orthorhombic La₂TiO₅ was studied in DFT (r2SCAN), where its Raman shift Δν̃ of the most intense peak equals 61 cm⁻¹, its area percentage of the strongest Raman peak equals 39, its scattering efficiency of the strongest Raman line equals 950 ×10⁻⁹ per cm per sr, its Raman efficiency summed over all modes equals 2400 ×10⁻⁹ per cm per sr and its Tr(ε_∞)/3 equals 4.24. Within DFT (r2SCAN), AgCNH₂S₂ [I4̄2d] is found to have a Raman shift Δν̃ of the most intense peak of 612 cm⁻¹, an area percentage of the strongest Raman peak of 17, a scattering efficiency of the strongest Raman line of 560 ×10⁻⁹ per cm per sr, a Raman efficiency summed over all modes of 3300 ×10⁻⁹ per cm per sr and a Tr(ε_∞)/3 of 5.03.